DFT results

Cu2Sc2Si3 [Cmcm]; r2SCAN; reflectivity (450 nm): 50 %; reflectivity (550 nm): 51 %; reflectivity (633 nm): 52 %; reflectivity (650 nm): 52 %
Ag2AcBS4 [I222]; r2SCAN; atomic volume: 20.2 A^3/atom
NiMoO4 [Cmcm]; r2SCAN+U; B/G: 1.64; P-wave velocity V_P: 5.34 km s⁻¹; transverse elastic wave velocity v_t: 3.10 km s⁻¹; mean acoustic wave velocity: 3.44 km s⁻¹; Debye temperature: 439 K; κ_L,min: 1.2 W/(m·K)
GaBiTe3 [P21/m]; r2SCAN+rVV10; conduction-band effective mass: 0.23 m₀
Ga5NiCo4 [P4/mmm]; r2SCAN; average net Bader charge per Co atom: -0.32 e; average net Bader charge per Ni atom: -0.35 e; average net Bader charge per Ga atom: 0.33 e
PtSrN [P42/mmc]; r2SCAN; Re(ε) at 633 nm: -0.17; imaginary relative permittivity (2nk) at 633 nm: 2.9
C14H26MnO20S2 [P-1]; r2SCAN+U+rVV10; zz component of the Mn electric-field-gradient tensor in its principal axis system: 1.83 ×10²¹ V/m²; η of the EFG at Mn: 0.79; magnitude of e²qQ/h at the Mn site: 14.6 MHz; highest pure quadrupole resonance frequency of manganese: 4.00 MHz; zz component of the S electric-field-gradient tensor in its principal axis system: -2.04 ×10²¹ V/m²; η of the EFG at S: 0.72
Al2Au2U [P4/nmm]; r2SCAN; DOS(E_F): 0.62 per eV per atom
Cr2PbTl2O8 [R-3m]; r2SCAN shifted to the HSE06 gap; refractive index at 589 nm (E ⊥ c): 2.49; refractive index along the c axis at 589 nm: 2.39
C8H11N4NaO8 [P-1]; r2SCAN+rVV10; conduction-band effective mass: 12.00 m₀
U2CrNaO8 [Cmmm]; HSE06; computed band-gap energy: 3.04 eV
U2CuLi3S6 [P-1]; r2SCAN; magnitude of m_s(U) with SOC: 1.77 μ_B; total m_s (with SOC): 3.77 μB per formula unit